Computed values

Task: estimate the revPBE+D3(BJ) result for GaInCu2O4 in P2/m (-3% [100] uniaxial strain).
Answer: strain energy 5.728 meV per atom and uniaxial stress σ (positive in tension) -4.825 GPa

Task: estimate the MACE-MPA-0 (machine-learned potential) result for Ni3Fe2Mn in P2/m (+2% (001) biaxial strain).
Answer: strain energy 9.492 meV per atom and avg. in-plane stress (+ = tension) 6.275 GPa

Task: estimate the MACE-MPA-0 (machine-learned potential) result for InRu6La2Si3 in Pmm2 (+3% [001] uniaxial strain) (remark: doubtful: it relaxed to a cell whose proportions differ from the given one's by over 8%).
Answer: strain energy 2.437 meV per atom and uniaxial stress σ (positive in tension) 1.496 GPa

Q: What does rigid-ion Morse (force field) give for cubic Sc2O3 in Ia-3 ([001]–[110] shear strain: +1.12%)?
A: The strain energy is 0.473 meV per atom and the tangential stress is 1.122 GPa.

Task: estimate the SevenNet-0 (machine-learned potential) result for Zn2SSe in P3m1 (+1% biaxial strain in the (0001) plane).
Answer: strain energy 1.629 meV per atom and avg. in-plane stress (+ = tension) 1.178 GPa

Q: What does EAM (force field) give for Al5CuAg4 in P-6m2 (-1.5% [0001] uniaxial strain) (remark: doubtful: it relaxed to a cell whose proportions differ from the given one's by over 8%)?
A: The strain energy is 1.366 meV per atom and the uniaxial stress σ (positive in tension) is -1.809 GPa.

Q: What does DFT (PBE) give for AlBaSiH in P3m1 (+3% (10-10) biaxial strain)?
A: The strain energy is 10.60 meV per atom and the avg. in-plane stress (+ = tension) is 2.685 GPa.

Q: What does GFN1-xTB (tight binding) give for ordered AlP0.5As0.5 in P-4m2 ([100]–[001] shear strain: +5.4%)?
A: The strain energy is 8.484 meV per atom and the tangential stress is 2.346 GPa.

Task: estimate the PET-OMAD-S (machine-learned potential) result for PtS in P42/mmc (+1.5% biaxial strain parallel to (100), zero out-of-plane strain).
Answer: strain energy 8.527 meV per atom and avg. in-plane stress (+ = tension) 4.669 GPa

Task: estimate the DFT (PBE) result for Cs2Sn2Br3I3 in Pmmm (+1.5% biaxial strain in the (001) plane, other dimensions held) (remark: doubtful).
Answer: strain energy 2.747 meV per atom

Task: estimate the MACE-MPA-0 (machine-learned potential) result for rutile TiO2 in P42/mnm (-1% uniaxial strain along [001]).
Answer: strain energy 1.166 meV per atom and uniaxial stress σ (positive in tension) -3.511 GPa

Task: estimate the PBE+D3(BJ) result for 1T-SnSe2 ([1-100]–[11-20] shear strain: +4.5%).
Answer: strain energy 6.034 meV per atom and tangential stress 1.677 GPa

Task: estimate the PET-OMat-S (machine-learned potential) result for CsCaI2Br in Pmmm (+2% biaxial strain in the (001) plane, other dimensions held).
Answer: strain energy 3.879 meV per atom and avg. in-plane stress (+ = tension) 0.658 GPa

Task: estimate the PET-MAD-S 1.6 (machine-learned potential) result for Zr2TiSnS8 in C2/m (+2.4% biaxial strain in the (100) plane).
Answer: strain energy 5.735 meV per atom and avg. in-plane stress (+ = tension) 1.609 GPa

Task: estimate the DFT (PBE) result for ZrHfCSe in R3m (-1.2% (0001) biaxial strain) (remark: doubtful: it includes the strain energy of another functional's geometry).
Answer: strain energy 13.32 meV per atom

Task: estimate the PET-OMat-S (machine-learned potential) result for SnAgNi2 in Fm-3m (+1.6% (111) biaxial strain).
Answer: strain energy 5.569 meV per atom and avg. in-plane stress (+ = tension) 3.716 GPa

Task: estimate the SevenNet-0+D3(BJ) (machine-learned potential) result for BiSbS2I2 in Pmn21 (+1% uniaxial strain along [100]).
Answer: strain energy 0.353 meV per atom and uniaxial stress σ (positive in tension) 0.385 GPa

Q: What does PET-OMat-S (machine-learned potential) give for GaAlO3 in Cm (+1.5% biaxial strain in the (001) plane, other dimensions held)?
A: The strain energy is 5.810 meV per atom and the avg. in-plane stress (+ = tension) is 5.827 GPa.

Task: estimate the PET-OMat-S (machine-learned potential) result for ordered W0.375Mo0.625N in P-3m1 (-3% [1-100] uniaxial strain).
Answer: strain energy 14.54 meV per atom and uniaxial stress σ (positive in tension) -15.34 GPa

Q: What does DFT (PBEsol) give for Sn4GeS3Te2 in Cm (+4.5% strain along [010], no Poisson relaxation)?
A: The strain energy is 12.05 meV per atom and the uniaxial stress σ (positive in tension) is 3.317 GPa.

Task: estimate the CHGNet 0.3.0 (machine-learned potential) result for GaCo4Ge3 in R3 (+1% (11-20) biaxial strain).
Answer: strain energy 1.271 meV per atom and avg. in-plane stress (+ = tension) 1.664 GPa

Task: estimate the PET-OMat-S (machine-learned potential) result for AlGaNP in P3m1 (+2.4% strain along [11-20], no Poisson relaxation).
Answer: strain energy 4.181 meV per atom and uniaxial stress σ (positive in tension) 3.389 GPa

Task: estimate the PET-MAD-S 1.6 (machine-learned potential) result for ordered Mg0.5Zn0.5O in P3m1 (+1.5% [0001] uniaxial strain).
Answer: strain energy 1.021 meV per atom and uniaxial stress σ (positive in tension) 1.858 GPa

Task: estimate the DFT (r2SCAN) result for NbTiO4 in Pmma (-1.5% [010] uniaxial strain).
Answer: strain energy 0.622 meV per atom and uniaxial stress σ (positive in tension) -0.817 GPa